Simulation summary

We ran vdW-DF3-opt2 on CaCu5-type lanthanum pentanickel and found that its spin moment per Ni atom is 0.34 Bohr magnetons.
We ran CAM-B3LYP on rocksalt silver(I) chloride (Fm-3m) (on the r2SCAN structure) and found that its calculated min. direct gap is 7.54 eV. Measurements on AgCl (Fm-3m) find a smallest direct gap of 5.15 eV.